| Crystal | Space group | Case | Functional | Average distance between the defect P atom and 2 neighboring C atoms [Å] |
|---|---|---|---|---|
| 4H-SiC | P63mc | P on Si's site next to Sc on Si's site, 4H polytype, charge +1, C1 symmetry | RPBE at r²SCAN's lattice | 1.785 |